Simulation summary

[r²SCAN+rVV10 with HSE06 band edges] HfSSe on MoS2 (remark: this method failed a lab check: barrier for holes): valence band step from the top layer to the bottom layer = -0.0412 eV
[r²SCAN+rVV10 with HSE06 band edges] BN on SnS (remark: this method failed a lab check: barrier for holes): valence band step from the top layer to the bottom layer = 1.72 eV
[r²SCAN+rVV10 with HSE06 band edges] WSeTe on ZrS2 (remark: unreliable, as it has next to no gap; this method failed a lab check: barrier for holes): valence band step from the top layer to the bottom layer = -1.81 eV
[r²SCAN+rVV10 with HSE06 band edges] InSe on MoTe2 (remark: this method failed a lab check: barrier for holes): valence band step from the top layer to the bottom layer = 1.31 eV
[r²SCAN+rVV10 with HSE06 band edges] W0.25Mo0.75S2/HfSe2 heterobilayer (remark: this method failed a lab check: barrier for holes): valence band step from the top layer to the bottom layer = 0.267 eV
[r²SCAN+rVV10 with HSE06 band edges] Ca(OH)2/In2Se3-tet heterobilayer (remark: this method failed a lab check: barrier for holes): valence band step from the top layer to the bottom layer = 0.623 eV
[r²SCAN+rVV10 with HSE06 band edges] CH/MoS2 heterobilayer (remark: this method failed a lab check: barrier for holes): valence band step from the top layer to the bottom layer = -0.852 eV
[r²SCAN+rVV10 with HSE06 band edges] GaS/Sb2Te2Se heterobilayer (remark: this method failed a lab check: barrier for holes): valence band step from the top layer to the bottom layer = 1.61 eV
[r²SCAN+rVV10 with HSE06 band edges] PtSe2/W0.25Mo0.75Se2 heterobilayer (remark: this method failed a lab check: barrier for holes): valence band step from the top layer to the bottom layer = 0.290 eV
[r²SCAN+rVV10 with HSE06 band edges] YOI/WSeTe heterobilayer (remark: this method failed a lab check: barrier for holes): valence band step from the top layer to the bottom layer = 2.26 eV
[r²SCAN+rVV10 with HSE06 band edges] CaI2/ZrNBr heterobilayer (remark: this method failed a lab check: barrier for holes): valence band step from the top layer to the bottom layer = 0.0749 eV
[r²SCAN+rVV10 with HSE06 band edges] WSi2N4/W0.25Mo0.75Se2 heterobilayer (remark: this method failed a lab check: barrier for holes): valence band step from the top layer to the bottom layer = 0.195 eV
[r²SCAN+rVV10 with HSE06 band edges] HfNCl/SnS2 heterobilayer (remark: this method failed a lab check: barrier for holes): valence band step from the top layer to the bottom layer = 0.0885 eV
[r²SCAN+rVV10 with HSE06 band edges] PtTeSe/Sb2Te2Se heterobilayer (remark: this method failed a lab check: barrier for holes): valence band step from the top layer to the bottom layer = 0.302 eV
[r²SCAN+rVV10 with HSE06 band edges] LaOCl/phosphorene heterobilayer (remark: this method failed a lab check: barrier for holes): valence band step from the top layer to the bottom layer = 2.67 eV
[r²SCAN+rVV10 with HSE06 band edges] LaOCl/InSe heterobilayer (remark: this method failed a lab check: barrier for holes): valence band step from the top layer to the bottom layer = 1.60 eV
[r²SCAN+rVV10 with HSE06 band edges] HfSe2 on phosphorene (remark: this method failed a lab check: barrier for holes): valence band step from the top layer to the bottom layer = 0.462 eV
[r²SCAN+rVV10 with HSE06 band edges] WS2/SnSb2Te4 heterobilayer (remark: this method failed a lab check: barrier for holes): valence band step from the top layer to the bottom layer = 0.810 eV
[r²SCAN+rVV10 with HSE06 band edges] PdS2 on WSSe (remark: this method failed a lab check: barrier for holes): valence band step from the top layer to the bottom layer = 0.958 eV
[r²SCAN+rVV10 with HSE06 band edges] MoSe2/PtTeSe heterobilayer (remark: this method failed a lab check: barrier for holes): valence band step from the top layer to the bottom layer = 0.0389 eV
[r²SCAN+rVV10 with HSE06 band edges] WSeTe/PtTeS heterobilayer (remark: unreliable, as it has next to no gap; this method failed a lab check: barrier for holes): valence band step from the top layer to the bottom layer = -1.31 eV
[r²SCAN+rVV10 with HSE06 band edges] Mg(OH)2/GeS heterobilayer (remark: this method failed a lab check: barrier for holes): valence band step from the top layer to the bottom layer = 0.300 eV
[r²SCAN+rVV10 with HSE06 band edges] AlOCl on WSi2N4 (remark: this method failed a lab check: barrier for holes): valence band step from the top layer to the bottom layer = 3.26 eV
[r²SCAN+rVV10 with HSE06 band edges] GeI2/SnSe2 heterobilayer (remark: this method failed a lab check: barrier for holes): valence band step from the top layer to the bottom layer = -0.210 eV
[r²SCAN+rVV10 with HSE06 band edges] PtTeS/MoO3 heterobilayer (remark: unreliable, as it has next to no gap; this method failed a lab check: barrier for holes): valence band step from the top layer to the bottom layer = -2.66 eV
[r²SCAN+rVV10 with HSE06 band edges] Mo0.5W0.5Se2 on MoTe2 (remark: this method failed a lab check: barrier for holes): valence band step from the top layer to the bottom layer = 0.331 eV
[r²SCAN+rVV10 with HSE06 band edges] LaOBr/PtO2 heterobilayer (remark: this method failed a lab check: barrier for holes): valence band step from the top layer to the bottom layer = -0.303 eV
[r²SCAN+rVV10 with HSE06 band edges] MoSeS on Mo0.75W0.25Se2 (remark: this method failed a lab check: barrier for holes): valence band step from the top layer to the bottom layer = 0.794 eV
[r²SCAN+rVV10 with HSE06 band edges] WSe2 on SnSe (remark: this method failed a lab check: barrier for holes): valence band step from the top layer to the bottom layer = 0.556 eV
[r²SCAN+rVV10 with HSE06 band edges] ScOBr/PdS2 heterobilayer (remark: this method failed a lab check: barrier for holes): valence band step from the top layer to the bottom layer = 1.89 eV
[r²SCAN+rVV10 with HSE06 band edges] ScOBr/MoTe2 heterobilayer (remark: this method failed a lab check: barrier for holes): valence band step from the top layer to the bottom layer = 3.06 eV
[r²SCAN+rVV10 with HSE06 band edges] PbO on PbFI (remark: this method failed a lab check: barrier for holes): valence band step from the top layer to the bottom layer = -1.63 eV